SnSiO3 (space group P2/c), (001) slab, terminated by half a plane of O, with O, O and Sn2O beneath, from the bulk band edges by HSE06 → E_vac − E_CBM 2.67 eV
Cs2KRh(CN)6 (space group P21/c), (001) surface, ending in N over half a plane of Cs and C, from the bulk band edges by HSE06 → E_vac − E_CBM 0.43 eV
wurtzite BAs (space group P63mc), (11-20) surface, ending in BAs over BAs, from the bulk band edges by HSE06 → E_vac − E_CBM 3.13 eV
rock salt BaSe, (210) slab, BaSe-terminated, with BaSe beneath, from the bulk band edges by r²SCAN+rVV10 → E_vac − E_CBM 2.33 eV; vs expt.: BaSe (cubic, Fm-3m): electron affinity = 0.95 eV (298 K)